* K3Na2AuO2Te in P-4m2: DFT (PBEsol) bulk modulus 27 GPa
* F3 In1 in R$\bar{3}$c: r2SCAN meta-GGA (remark: doubtful) hole eff. mass (directional harmonic avg.) 3.042 m0
* antiferrodistortive SrTiO$_3$, (001)-plane biaxial strain: -3%: MACE-MPA-0 (machine-learned potential) elastic strain energy 21.68 meV per atom, average of the two in-plane principal stresses (tension taken as positive) -9.691 GPa
* Mn1 Sn1 Te4 Tl2 in I$\bar{4}$2m: r2SCAN meta-GGA maximum spin magnetic moment on a single atom 4.372 μB
* In5 Ni1 in P4/mmm: vdW-DF3-opt2 mean density of states in a window of roughly ±0.2 eV centred on E$_F$ 0.542 states/eV per atom
* Ge1 O3 Ti1 in Amm2: MACE-MPA-0 (machine-learned potential) (remark: without LO-TO splitting) highest optical phonon frequency at Γ 621 1/cm
* Ga2 Ge1 In2 Se6 Sn1 in Amm2, (001)-plane biaxial strain: +2.25%: CHGNet 0.3.0 (machine-learned potential) volume per atom 25.8 Å3/atom
* Ba2 F6 Fe1 in I4/mmm, magnetic moments reversed on every other (110) plane: r2SCAN meta-GGA crystallographic density D$_x$ 5.397 g/cm^3, mean nearest-neighbour (NN) spacing 2.269 Å
* H1 Na1 Se1 in P2$_1$/m: LAK CBM effective mass 0.33 m0
* Ta4ReTe10 in Cm, +2% biaxial strain in the (001) plane: rVV10 volume per atom 28.4 Å3/atom
* Y2Au3Si in Pmm2, +1.5% biaxial strain in the (100) plane: MACE-MPA-0 (machine-learned potential) elastic strain energy 5.918 meV per atom, average of the two in-plane principal stresses (tension taken as positive) 2.930 GPa
* LuInOSe2 in P4/nmm: TM CBM effective mass 0.16 m0